ωB97M-V/SMD//B3LYP-D4 run on second transition state in the aqueous cleavage of the Si-C bond of Si(OSiH3)2(OH)-CH3 (a cluster model of a low-k organosilicate) by HF2⁻, 3 further explicit waters, etchant at 1 mol/L, associative path; at this point: Si-C breaks and H transfer finished: Si-C Wiberg bond order (bond to the leaving group) = 0.43, intrinsic atomic orbital charge on the central Si = 1.87 e, intrinsic atomic orbital charge on the leaving C = -0.86 e